We ran r2SCAN+rVV10 on the reaction O-H* + (O)2Ti(OiPr)2* → (O)3Ti(OiPr)* + iPrOH (later ligand exchange; following O-H* + Ti(OiPr)4 → O-Ti(OiPr)3* + iPrOH and then O-H* + O-Ti(OiPr)3* → (O)2Ti(OiPr)2* + iPrOH; the grafted Ti is bonded to two O and one OH of the surface) on hydroxylated α-Al2O3(0001), with 15.3 bridging OH per nm² (1.37 nm² cell) and found that its E_HOMO (slab, vs. vacuum, before reaction) is -5.80 eV, its slab LUMO energy relative to vacuum before the reaction step is -1.58 eV and its change in the supercell dipole moment along the outward surface normal from the pre-reaction surface to the TS is 0.19 e Å.

When the reaction Si-N-H* + AlMe3 → Si-N-AlMe2* + CH4 (next cycle's ligand exchange; following N-H* + SiCl4 → N-SiCl3* + HCl and then N-SiCl3* + NH3 → N-SiCl2(NH2)* + HCl and then N-SiCl2(NH2)* + NH3 → N-SiCl(NH2)2* + HCl and then N-SiCl(NH2)2* + NH3 → N-Si(NH2)3* + HCl; the grafted Si is bonded to one NH of the surface) on (0001)-oriented beta-Si3N4 with surface concentrations of 6.0 NH2/nm2 and 6.0 NH/nm2 (periodic cell with a 1.50 nm² cross section) is calculated with r2SCAN+rVV10, the E_HOMO (slab, vs. vacuum, before reaction) is -4.33 eV, the slab LUMO energy relative to vacuum before the reaction step is -0.68 eV and the change in the supercell dipole moment along the outward surface normal from the pre-reaction surface to the TS is -0.25 e Å.

We ran r2SCAN+rVV10 on the reaction O-H* + InMe2(dmp) → O-InMe(dmp)* + CH4 (first ligand exchange; dmp = 3-dimethylaminopropyl) on α-cristobalite SiO2(101) with 4.9 single silanols per nm² (1.63 nm² cell) and found that its E_HOMO (slab, vs. vacuum, before reaction) is -8.31 eV, its slab LUMO energy relative to vacuum before the reaction step is -1.60 eV and its change in the supercell dipole moment along the outward surface normal from the pre-reaction surface to the TS is 0.82 e Å.

When the etch step (*Si)(*SiH)SiF2 + HF(g) + HF(g) → (*Si)SiF3 + *SiH2 + HF(g) (HF breaking the Si-Si chain bond, with a second HF as the proton's relay; once the site has reacted with 1 HF) on Si(110), with one H on each top Si atom (1.25 nm² cell) is calculated with r2SCAN+rVV10 (remark: its k-points omit Γ, so the gap may be too wide), the HOMO level of the slab before the etch step (E_vac = 0) is -5.50 eV and the lowest unoccupied level of the slab relative to the vacuum level before reaction is -3.45 eV.

When the etch step F2(g) → 2 F (together on 1 S) (F2 breaking its F-F bond) on monolayer WS2 (1.39 nm² cell) is calculated with r2SCAN+rVV10 (remark: its k-points omit Γ, so the gap may be too wide), the HOMO level of the slab before the etch step (E_vac = 0) is -6.01 eV and the lowest unoccupied level of the slab relative to the vacuum level before reaction is -3.90 eV.